r2SCANh gives orthorhombic CaSnO3 in Pnma, no. 62 a magnetic moment of 0.00 Bohr magnetons per atom.